r2SCAN+rVV10 gives rhombohedral GaSiTe [R-3m] a crystal density of 4.68 g/cm3, a formation energy with respect to competing phases of 26 meV atom⁻¹ and an E_coh per atom of 3.69 eV per atom.
r²SCAN gives rhombohedral VPt2N [R3m] a crystal density of 14.71 g/cm3, a formation energy with respect to competing phases of 234 meV atom⁻¹, an E_coh per atom of 5.65 eV per atom and a total DOS at the Fermi energy of 0.70 per eV per atom.
r²SCAN gives trigonal Rb2Mg3Mo6O16 [P-3m1] a crystal density of 5.24 g/cm3, a formation energy with respect to competing phases of 74 meV atom⁻¹ and an E_coh per atom of 5.45 eV per atom.
r²SCAN gives trigonal Pt2Ga3 [P-3m1] (NSP calculation) a crystal density of 12.17 g/cm3, an E_coh per atom of 4.62 eV per atom and a total DOS at the Fermi energy of 0.249 per eV per atom.
r²SCAN predicts that La3MnAlS7 [P63] has a crystal density of 4.35 g/cm3, a formation energy with respect to competing phases of -21 meV atom⁻¹ and an E_coh per atom of 5.34 eV per atom.
r2SCAN+rVV10 predicts that tetragonal LiGaO2 [I41/amd] has a crystal density of 5.28 g/cm3, a formation energy with respect to competing phases of 39 meV atom⁻¹ and an E_coh per atom of 4.80 eV per atom. As measured, LiGaO2 (orthorhombic, Pna21) has a density of 4.17 g/cm³ (single crystal).
r²SCAN gives TaBO4 [I41/a] a crystal density of 8.71 g/cm3, a formation energy with respect to competing phases of 208 meV atom⁻¹ and an E_coh per atom of 6.97 eV per atom. In the lab, TaBO4 (behierite, I41/amd) shows a density of 7.86 g/cm³.
r²SCAN gives cubic TbFe4P12 [Im-3] a crystal density of 5.36 g/cm3, a formation energy with respect to competing phases of 24 meV atom⁻¹ and a total DOS at the Fermi energy of 0.37 per eV per atom.